Simulation summary

A full inhibitor layer of acetone (bound by acetone → C3H5O* + ½ H2) on clean Ru(0001) (1.57 nm² cell, 4.4 molecules per nm²) was studied in r²SCAN+rVV10 (remark: this method missed its lab check on layers' densities and losses), where its total reaction energy of the layer divided by its number of molecules equals -1.13 eV and its reaction energy for refilling the vacancy left by the most weakly bound molecule equals -0.85 eV.
Within PBE0-D3(BJ), the gas-phase reaction Ir(allyl)(C2H4)2 + H2 → IrH(C2H4)2 + propene (remark: not checked against measurements) is found to have an enthalpy change of the reaction at 298 K of 77.0 kJ mol⁻¹ and an entropy change of the reaction at 298 K and 1 bar of 83 J/(mol K).
Mo(C6H6)2 on H-terminated Si0.5Ge0.5(100)-(2×1), with one H per dimer atom (coverage 0.82 per nm², intact) was studied in r²SCAN+rVV10 (remark: not checked against measurements; the gap nearly closes, so it's sensitive to the cell and method; one random arrangement of the alloy), where its binding energy to the surface (negative if bound) equals -0.60 eV.
atomic H adsorbed on β-Si3N4(0001) with 6.0 Si-H and 6.0 NH per nm² (coverage 0.67 per nm²) was studied in r²SCAN+rVV10, where its min. nonbonded d(H···H), adsorbate-surface equals 2.10 Å.
A Zn atom (bonded to 4 O; to 5 O without the defect; 2.61 Å from the defect) at an O vacancy holding one H (charge +1; as H on metal; the missing O was bonded to 1 In, 1 Ga and 2 Zn; nearest metals Ga at 1.9 Å, Zn at 2.0 Å, In at 2.3 Å, Zn at 2.6 Å and Ga at 3.5 Å) in reduced-density amorphous InGaZnO4 (ρ = 5.53 g cm⁻³) was studied in HSE06 on r²SCAN geometries (remark: such values missed their lab check; a learned potential made the glass), where its ⁶⁷Zn quadrupole coupling C_Q (eQV_zz/h) equals -8.8 MHz.
An O atom (in CHO2; bonded to C, and to Mo of the surface; accepting an H bond from O) of reacted HCOOH (split into CHO2 (on Mo) and H (on O)) on Mo(110) with one threefold-site O atom per two top-layer Mo atoms (2×1 periodicity) (coverage 0.89 per nm²) was studied in RPBE ΔSCF on r²SCAN+rVV10 geometries (remark: not checked against measurements; other products may be lower), where its BE(O 1s) + Φ(adsorbate-free surface) − BE(O 1s, O bonded to C in HCOOH gas) equals -1.86 eV.
the F-43m SiGe host with bismuth incorporated at 1.56% of the germanium lattice positions (3.7×10²⁰ cm⁻³) (ordered alloy, periodic array of neutral dopants, at the undoped r2SCAN lattice, no spin-orbit coupling) was studied in TASK on r²SCAN geometries (remark: not checked against measurements; the mass is rough, as the band is strongly mixed), where its doped-to-undoped band velocity ratio at the Fermi surface, corrected for supercell band folding equals 1.03.
Within a collision-limit estimate on CCSD(T)//PBE0-D3(BJ), the gas-phase reaction LaCp2(CF3) → LaCp2 + CF3 (remark: not checked against measurements; a large T1 diagnostic) is found to have an upper-limit estimate of log10(k∞ / s⁻¹) at T = 200 °C of -20.4, an upper-limit estimate of log10(k∞ / s⁻¹) at T = 300 °C of -13.7 and an upper-limit estimate of log10(k∞ / s⁻¹) at T = 400 °C of -9.0.
Within r²SCAN+rVV10, BuOH adsorbed on hydroxylated monoclinic HfO2(-111), with 2.3 terminal OH and 2.3 bridging OH per nm² (coverage 0.76 per nm², intact) is found to have an E_def,surf of 0.30 eV, an adsorbate contribution to the deformation energy of 0.13 eV, an interaction energy between the distorted adsorbate and distorted surface of -2.05 eV and a non-local dispersion part of the adsorption energy of -0.42 eV.
The etch step (*O)3Si(CH3) + HF(g) + NH3(g) → (*O)2SiF(CH3) + *OH + NH3(g) (HF breaking the Si-O back bond, with NH3 as the proton's relay) on amorphous SiO2 with a surface Si-CH3 density of 4.1 nm⁻² (at the Si that starts bonded to O at 1.62, O at 1.64, O at 1.67 and C at 1.85 Å, whose 1.62 Å bond breaks, 1.45 nm² cell) was studied in r²SCAN+rVV10 (remark: not checked against measurements; a better way to the gas may need less; may include the release of crowding strain; one patch of a glass that a learned potential made; one site of one small amorphous model), where its desorption energy E_des of the volatile product equals 0.55 eV.
Within r²SCAN, the screw-oriented perfect dislocation in ZnSe (F-43m, no. 216) (Burgers vector 1/2⟨110⟩, line along ⟨110⟩, core structure: shuffle set, in the middle of a six-membered ring, dipole array with cores 20 Å apart) (remark: not checked against measurements) is found to have an E_core (rc = b) of 0.308 eV/Å, a dislocation line energy (core + elastic) of 0.556 eV/Å, a prelogarithmic factor Kb²/4π of 0.221 eV/Å and an excess volume per unit length, ΔV/L of 0.5 Å³/Å.
Within RPBE//rev-vdW-DF2, the reaction SiH* → H* + Si* on Rh(111) precovered with 7.9 CO per nm² (1.01 nm² cell) (remark: the barrier may be too high, as the path starts above the reactants' lowest state) is found to have an Ea from the adsorbed reactant of 0.68 eV and an ETS − E(separately adsorbed products) of 0.40 eV.
Within r²SCAN + Boltzmann transport with a constant mean free path, LaRuGe (P4/nmm, no. 129) (r2SCAN structure) (remark: not checked against measurements) is found to have a [ρ(B) − ρ(0)]/ρ(0) (orbital, B ⊥ J, mean of three axes, Bλ = 100 T nm) of 0.88 %, a [ρ(B) − ρ(0)]/ρ(0) (orbital, B ⊥ J, mean of three axes, Bλ = 1000 T nm) of 27 %, an orbital magnetoresistance with field parallel to current (average of three axes, B times mean free path = 100 T nm) of 0.71 % and an orbital magnetoresistance with field parallel to current (average of three axes, B times mean free path = 1000 T nm) of 15 %.
Ti on Y's site in YAl3N4 (Cm) (an ordered alloy) was studied in DD-RSH-CAM (remark: this method missed its lab check on levels), where its no-phonon line energy for hole trapping by the defect in charge state 0 equals 3.63 eV, its lattice relaxation energy for hole capture by the 0 charge state equals 0.92 eV, its average phonon energy ⟨ħω⟩ for hole trapping at a defect of charge 0 equals 87 meV, its Huang–Rhys factor (lower bound) for hole capture in the 0 charge state equals 10.6, its classical barrier for nonradiative hole capture in charge state 0 equals 1.99 eV and its emission peak energy for radiative hole capture in charge state 0 equals 2.71 eV.
Within r²SCAN+rVV10, a polar Pca2_1 HfO2(001) slab between the (110) faces of two tungsten electrodes shorted together (4 cation planes thick, bcc W strained to fit the film, abrupt single-domain model, polarization counted from cubic fluorite, planes counted from the interface that the polarization points away from) (remark: not checked against measurements) is found to have a local density of states at the Fermi energy in cation plane 1 of 0.10 per eV per cation, a local density of states at the Fermi energy in cation plane 2 of 0.0058 per eV per cation, a local density of states at the Fermi energy in cation plane 3 of 0.0093 per eV per cation and a local density of states at the Fermi energy in cation plane 4 of 0.26 per eV per cation.
The reaction Si-H + HF → Si-F + H2 of one molecule with one Si-H bond in hydrogenated amorphous silicon carbonitride (SiCN:H) with 21% H (modelled as Si46N32C26H28) (at one 1.49 Å bond picked for a low transition state, with the attacked Si bonded to 1 H, 1 N and 2 C, and the leaving H to 1 Si) was studied in r²SCAN+rVV10 (remark: the glass is a bond-switching model; other bonds change too; this glass's gap and easiest reactions may be those of defects), where its zero-point vibrational energy correction for the pre-reactive complex with respect to the separated molecule and glass equals 0.03 eV and its vibrational zero-point term in the reaction energy (starting from the free molecule and the gas-free glass, ending with the by-product as free gas) equals -0.15 eV.
an isolated system of one neutral phosphorus atom and one neutral vanadium atom (lowest electronic state found, positive if the V end is positive) was studied in scalar-relativistic r²SCAN, where its net electric dipole at a pair distance of 1 Å equals 2.26 D, its net electric dipole at a pair distance of 1.1 Å equals 2.01 D, its net electric dipole at a pair distance of 1.2 Å equals -0.73 D, its net electric dipole at a pair distance of 1.3 Å equals 0.38 D, its net electric dipole at a pair distance of 1.4 Å equals 1.18 D and its net electric dipole at a pair distance of 1.5 Å equals 1.89 D.
Within RPBE on rescaled r²SCAN geometries, a B interstitial defect (B_i) in Al (Fm-3m, no. 225) (under 1 bar each of B2H6 and H2, if no compound forms) (remark: the same calculation in r2SCAN missed its lab check on heats of solution) is found to have a log10 of the equilibrium concentration of dissolved B in atoms per host atom at 100 °C of -14.0 and a log10 of the equilibrium concentration of dissolved B in atoms per host atom at 400 °C of -5.5.
Ti2CdC MAX phase (r2SCAN structure) was studied in PBEsol + Boltzmann transport with a constant mean free path (remark: not checked against measurements), where its [ρ(B) − ρ(0)]/ρ(0) (orbital, B ⊥ J, mean of three axes, Bλ = 100 T nm) equals 1.6 %, its [ρ(B) − ρ(0)]/ρ(0) (orbital, B ⊥ J, mean of three axes, Bλ = 1000 T nm) equals 50 %, its orbital magnetoresistance with field parallel to current (average of three axes, B times mean free path = 100 T nm) equals 0.76 % and its orbital magnetoresistance with field parallel to current (average of three axes, B times mean free path = 1000 T nm) equals 12 %.
Within r²SCAN, the W-P pair (W on Cu's site and P on Cu's site) in Cu (Fm-3m) (108-site supercell, 4.45 Å apart, on lattice sites 4.37 Å apart, sharing 2 host neighbours) (remark: this method missed its lab check on indium's pairs in Cu and Ag) is found to have a binding energy (positive for attraction) of 0.067 eV.
A pair made of a Ga monovacancy and Zr replacing Ga (VGa–ZrGa) in α-GaN (in the lowest form on its migration path) was studied in PBEsol (remark: a rival form or path lies close; not checked against measurements), where its relaxation volume ΔV_rel of the -2 charge state, Fermi energy at the valence band edge equals 6.7 Å3 and its relaxation volume for q = -2, EF at the CBM equals -4.5 Å3.
Vacancy-mediated migration of Ni in TaSi2 (P6222, no. 180) (on Ta's site, paired with a vacancy of Ta) was studied in RPBE on r²SCAN geometries (remark: not checked against measurements; an upper bound; activation energies built on it missed their lab check), where its migration energy along [001] equals 4.91 eV, its upper limit on the migration energy for diffusion in all three dimensions equals 5.15 eV and its maximum saddle-point energy of the dopant-moving jumps, with the lowest dopant–vacancy pair as zero equals 3.08 eV.
gaseous GaH3(C2H4) (name: (ethylene)trihydridogallium) was studied in binary-encounter-Bethe (BEB) theory on Hartree-Fock orbitals with an ωB97M-V threshold (remark: not checked against measurements), where its total ionisation cross section σ_ion for 100 eV electrons equals 9.15 Å², its total ionisation cross section σ_ion for 200 eV electrons equals 7.26 Å², its total ionisation cross section σ_ion for 500 eV electrons equals 4.38 Å² and its total ionisation cross section σ_ion for 1000 eV electrons equals 2.73 Å².
A surface N atom (bonded to 2 H, and to C of the adsorbate; donating an H bond to N; 0.9 Å above the adsorbate-free surface's top heavy atom) beside reacted CO (turned into CH2NO (with NH2 from the slab, on Si)) on Si(100)-2×1 surface saturated with H–Si–Si–NH2 dimers, all oriented the same way within a row (coverage 0.85 per nm²) was studied in PBEsol ΔSCF on r²SCAN+rVV10 geometries (remark: other products may be lower), where its binding energy Eb of the nitrogen 1s level with respect to the vacuum level of the surface without adsorbates (calibrated to one measured line) equals 403.51 eV.
Within r²SCAN+rVV10//rev-vdW-DF2, the reaction Co(tmeda)Cl* → CoCl* + tmeda* on Co/Si-terminated CoSi(100) precovered with 15.4 Si per nm² (1.56 nm² cell, tmeda: tetramethylethylenediamine) (remark: the same calculation in rev-vdW-DF2 missed its lab check on clean surfaces' barriers; the saddle has no imaginary mode on a rigid slab; the surface itself rearranges; the layer is metastable; a lower path, on which other bonds change too, may exist; DFT didn't follow the whole path; the saddle is mainly another motion than the bond's breaking; the slab's lower magnetic state isn't used; it binds differently on the clean surface; the clean surface's cell may differ in width) is found to have a transition-state energy relative to that on the clean surface, both referenced to the gas phase of 1.02 eV.
the reaction C2H5* → CH3* + CH2* on C54-TiSi2(111) was studied in non-spin-polarized r²SCAN+rVV10//rev-vdW-DF2 (remark: the same calculation in rev-vdW-DF2 missed its lab check; these minima needn't be the lowest), where its forward reaction barrier relative to the local minimum directly before the TS equals 2.008 eV and its reverse activation energy relative to the adjacent product-side local minimum equals 1.753 eV.
Within RPBE on rescaled rev-vdW-DF2 geometries, Si-terminated NbSi2(10-12) with one Nb atom 4.1 Å below the surface replaced by Al (remark: the same calculation in rev-vdW-DF2 missed its lab check on pure metals) is found to have an Al-for-Nb substitution energy vs. solid aluminum and niobium of 3.01 eV.
Within r²SCAN+rVV10, a supported Mo_3 cluster on bare TiN(100) (lowest flat-lying form) is found to have a smallest Mo-Mo separation within the cluster of 2.29 Å, a d_min(N_surf) of 2.01 Å, a Q_Bader of the cluster of 0.14 e, a net Hirshfeld spin moment of the cluster of 1.8 μB and a cluster–support adhesion energy, E_adh (gas-phase cluster fixed in the adsorbed geometry as reference, positive for binding) of 6.29 eV.
Within ωB97M-V//ωB97X-D3(BJ), gaseous CrCl3 (name: chromium trichloride) (remark: not checked against measurements; unsure, as CCSD(T) disagrees) is found to have an adiabatic ionization energy of 10.45 eV.
Within DD-PBE0, Cl-doped amorphous In-Zn-O (one Cl_O, In:Zn = 1:2) (at an O site originally bonded to Zn at 1.92 Å, Zn at 1.99 Å, Zn at 2.08 Å, In at 2.10 Å) (remark: a learned potential made the glass; not checked against measurements; one site in one model) is found to have a reaction energy Er for occupying the vacant O site from ½Cl2 (charge state going from 0 to +1, electron chemical potential at the CBM, negative if downhill) of -1.10 eV and a reaction energy Er for occupying the vacant O site from ½Cl2 (charge state going from +2 to +1, electron chemical potential at the CBM, negative if downhill) of -1.38 eV.
Within r²SCAN+rVV10 on rescaled rev-vdW-DF2 geometries, P adsorbed on Al/Sc-terminated Al3Sc(111) (1.1 P atoms/nm², most stable site) (remark: the same calculation in rev-vdW-DF2 missed its lab check on pure metals) is found to have a phosphorus adsorption energy ΔE_ads referenced to PH3(g) − 3/2 H2(g) (negative values are exothermic) of -1.48 eV.
an unsupported 5-cation-layer slab model of the (111) surface of cubic fluorite CeO2 (Fm-3m) (with 1 H2O taken up on each face per 51 Å² cell) was studied in r²SCAN+rVV10 (remark: not checked against measurements), where its effective coordination number (ECoN) of cation layer 1, counted from the surface (average of the two surfaces) equals 7.1, its effective coordination number (ECoN) of cation layer 2, counted from the surface (average of the two surfaces) equals 8.0 and its effective coordination number (ECoN) of cation layer 3, counted from the surface (average of the two surfaces) equals 8.0.